## first saddle point for aqueous H2O2 cleaving the Al-O bond of AlCl2(H2O)-OAl(OH)2(H2O) (cluster model for Al2O3), with the O-O bond of H2O2 unbroken, 3 further explicit waters, etchant at 1 mol/L, a path on which the metal first binds the new group; at this point: Al-O forms and H transfer
ωB97M-V/SMD//B3LYP-D4 results
Al-O Wiberg bond order (bond to the leaving group): 0.47
intrinsic atomic orbital charge on the central Al: 1.22 e
intrinsic atomic orbital charge on the leaving O: -0.88 e
Al-O Wiberg bond order (forming bond): 0.13

## CoCp2 adsorbed on GaN(0001), with OH on three in four of the top Ga atoms and H2O on the rest, intact molecule, surface coverage 0.95 nm^-2
r2SCAN+rVV10 results
remark: the gap nearly closes, so it's sensitive to the cell and method; the slab has an unscreened polarization field; the surface is metastable, as it has a lower form
deformation energy of the surface: 0.02 eV
deformation energy of the adsorbate: 0.01 eV
interaction energy of the deformed adsorbate and surface: -0.63 eV
nonlocal dispersion term of the adsorption energy: -0.38 eV

## amorphous In-Ga-Zn-O (In:Ga:Zn = 3:2:1), O atom (bonded to 3 In at 2.06 to 2.12 Å), quenched, defect-free, sample ID 6
LAK on r2SCAN geometries results
remark: such values missed their lab check; a learned potential made the glass
quadrupole coupling C_Q of ¹⁷O: 3.83 MHz

## polar Pca2_1 ZrO2(111) slab between the (0001) faces of two ruthenium electrodes shorted together, 6 cation planes thick, hcp Ru strained to fit the film, abrupt single-domain model, polarization counted from cubic fluorite, with 1/2 O added and 1/2 H added for each outermost cation at its top interface, polarized away from the top interface, at the interface that the polarization points away from
r2SCAN+rVV10 results
remark: not checked against measurements
areal density of contacts from the film's H to the electrode's Ru: 6.6 per nm²
shortest length of contacts from the film's H to the electrode's Ru: 1.81 Å
mean length of contacts from the film's H to the electrode's Ru: 1.86 Å
areal density of contacts from the film's O to the electrode's Ru: 17.5 per nm²
shortest length of contacts from the film's O to the electrode's Ru: 2.01 Å
mean length of contacts from the film's O to the electrode's Ru: 2.17 Å